First-principles data

formula; space group; method; density of electronic states g(E) within roughly 0.4 eV on either side of the Fermi level [states/eV per atom]
Zr3Co4Ge4; C2/m; HSE06; 0.390